Q: What does r²SCAN+U fit to orders, Monte Carlo give for orthorhombic MgTiMo2O6 [Imm2, #44] (transition: Néel)?
A: The Néel temperature TN from a fit to the energies of magnetic orderings is 77 K.